Computed values

| Formula | Symmetry | System | Functional | D(E) averaged from about 0.4 eV below to about 0.4 eV above E$_{F}$ [states/eV per atom] |
|---|---|---|---|---|
| TaNbVN3 | P-6m2 | P-6m2 order with 14% unlike pairs | LAK | 0.089 |
| Cu$_{5}$Ta | R$\bar{3}$c | - | GGA-PBE | 0.506 |